Computed values

Compound; Space group; System; Theory; Remark; Result
tetragonal Ga2 Ge1 Mg1 N4; I-4; +0.75% isotropic strain within the (001) plane; PBEsol; -; "ΔE vs. the undeformed cell 0.919 meV per atom; avg. in-plane stress (+ = tension) 1.679 GPa"
monoclinic Ge3 Si5 Ta2 W2; Pm; +3.6% uniaxial deformation along [001]; LAK; -; near-Fermi-level density of states (DOS, window half-width ≈ 0.4 eV) 0.245 states/eV per atom
monoclinic Co1 Ru1; C2/m; +0.75% uniaxial deformation along [010]; PBE; -; volume 12.3 Å³ per atom
trigonal As2 Li5 Na1; P3m1; -; AM05; -; directionally averaged hole effective mass (harmonic mean) 0.441 m0
β-MnO2; P42/mnm; +2% uniaxial strain along [001]; PBEsol; doubtful; ΔE vs. the undeformed cell 3.786 meV per atom
Li2VNbO6; R-3; -; r2SCAN; doubtful; directionally averaged hole effective mass (harmonic mean) 2.045 m0
β-LiAg; Pm-3m; -; r2SCAN+rVV10; without LO-TO splitting; highest Γ-point phonon frequency 336 cm-1
orthorhombic Cd1 Hg1 Mg2 Se4; Pmm2; +3% [010]/[100] shear strain; PBE; -; computed electronic band gap 0.90 eV
pyrite-type zinc diselenide; Pa-3; -; HSE06; -; computed electronic band gap 1.69 eV
trigonal Al1 As3 In2; P3m1; -; PBE; -; "density 4.849 g/cm^3; average nearest-neighbor distance 2.574 angstrom; length of lattice vector a 4.265 angstrom; c-axis lattice parameter 10.47 angstrom; mean distance between the aluminum site and the 4 closest atoms 2.545 angstrom"
orthorhombic Bi1 Hf2 K1 O6; Pmm2; at 7.5 GPa; PBEsol; -; "length of lattice vector a 4.016 angstrom; unit-cell parameter b 8.171 angstrom; c-axis lattice parameter 4.098 angstrom; density 8.657 g/cm^3; average nearest-neighbor distance 2.119 angstrom; shortest K nearest-neighbour distance 2.805 angstrom"
Mo1 Se1 Te1; -; isolated sheet, constrained to the HfSeTe lattice; LDA; doubtful; electron work function 5.09 eV